Formula, Space group, System, Theory, Calculated smallest valence-to-conduction band gap at the same k-point [eV]
SiC2N4, Pn-3m, under 3 GPa pressure, HSE, 5.563
LiZrPtGa, F-43m, (001)-plane biaxial strain: +1.5%, LAK, 1.995
Ba2ZrPbO6, Fm-3m, "uniaxial [111] strain of +1%, laterally clamped", HSE, 3.776
Mg3Te2S, Cc, (001)-plane biaxial strain: -0.75%, M05-2X, 5.272